First-principles data

gaspéite (NiCO₃) by the spin-polarised Bethe-Salpeter equation (on G0W0's levels from HSE06) → energy of the lowest d-d exciton by the Bethe-Salpeter equation 0.76 eV
NiV₂O₆ in C2/c by the spin-polarised Bethe-Salpeter equation (on G0W0's levels from HSE06) → energy of the lowest d-d exciton by the Bethe-Salpeter equation 0.76 eV